First-principles data

PBEsol, with HSE06's band energies predicts that CdZnTe₂ (space group P-4m2) (carriers: holes) has an acoustic phonons' share of the holes' resistance, to the nearest 5% of 5 % and a holes' density-of-states mass on HSE06's bands of 0.38 mₑ.
PBEsol, with HSE06's band energies gives WTe2 (space group P63/mmc) (carriers: holes) an acoustic phonons' share of the holes' resistance, to the nearest 5% of 25 % and a holes' density-of-states mass on HSE06's bands of 1.09 mₑ.